DFT results

Within r2SCAN, Ti3SnC [P4/mbm] (treated as non-magnetic) is found to have a density of 6.02 g/cm³, a cohesive energy of 5.64 eV/atom and a states at Fermi level of 0.826 per eV per atom.

α-Sb2Te3 was studied in r2SCAN+U+rVV10, where its density equals 6.33 g/cm³ and its energy above competing phases equals -36 meV/atom. Experimentally, it has a density of 6.5 g/cm³ (300 K).

Within r2SCAN, Sr24Ca7RhO32 [Pm] is found to have a density of 4.75 g/cm³, an energy above competing phases of 74 meV/atom and a cohesive energy of 5.30 eV/atom.

Within r2SCAN+rVV10, L21 Fe2CrAl (treated as non-magnetic) is found to have a density of 7.27 g/cm³, a cohesive energy of 4.20 eV/atom and a states at Fermi level of 1.425 per eV per atom.

Within r2SCAN, Ni6PtSb [Fm-3m] is found to have a density of 11.29 g/cm³, an energy above competing phases of 48 meV/atom, a cohesive energy of 4.57 eV/atom and a states at Fermi level of 0.76 per eV per atom.

Within r2SCAN, YPd5Te [P4/mmm] is found to have a density of 9.69 g/cm³, an energy above competing phases of 13 meV/atom, a cohesive energy of 4.48 eV/atom and a states at Fermi level of 0.38 per eV per atom.

HfIn31Sb32 [P-43m] was studied in r2SCAN+rVV10, where its density equals 5.71 g/cm³, its energy above competing phases equals 32 meV/atom, its cohesive energy equals 2.97 eV/atom and its states at Fermi level equals 0.06 per eV per atom.

V2Si [Pnma] was studied in r2SCAN, where its density equals 5.41 g/cm³, its energy above competing phases equals 40 meV/atom, its cohesive energy equals 5.21 eV/atom and its states at Fermi level equals 0.25 per eV per atom. When V2Si (phase not stated) is measured, the density is 5.48 g/cm³ (288 to 298 K).

CoTi2O5 [Cmcm] was studied in r2SCAN+rVV10, where its density equals 4.32 g/cm³, its energy above competing phases equals 10 meV/atom and its cohesive energy equals 6.47 eV/atom.

Within r2SCANh, SrAu2In2 [Pnma] is found to have a density of 9.57 g/cm³ and an energy above competing phases of -18 meV/atom.

Y4HfN5 [I4/m] was studied in r2SCAN, where its density equals 7.23 g/cm³, its energy above competing phases equals 13 meV/atom, its cohesive energy equals 6.66 eV/atom and its states at Fermi level equals 0.14 per eV per atom.

Within r2SCAN, KCr3S5 [C2/m] is found to have a density of 3.42 g/cm³, an energy above competing phases of -2 meV/atom and a cohesive energy of 4.08 eV/atom.

CuMoO4-III was studied in r2SCAN, where its density equals 5.56 g/cm³, its energy above competing phases equals -7 meV/atom and its cohesive energy equals 5.13 eV/atom.

Fe7Co [P-6m2] was studied in r2SCAN, where its density equals 7.78 g/cm³ and its cohesive energy equals 4.53 eV/atom.

RbBaTaS4 [Pnma] was studied in r2SCAN, where its density equals 4.21 g/cm³, its energy above competing phases equals -40 meV/atom and its cohesive energy equals 4.96 eV/atom.

Within r2SCAN+rVV10, CsTeF5 [Pnma] is found to have a density of 4.47 g/cm³, an energy above competing phases of -48 meV/atom and a cohesive energy of 3.73 eV/atom. When it is measured, the density is 4.12 g/cm³ (orthorhombic, single crystal, measured density).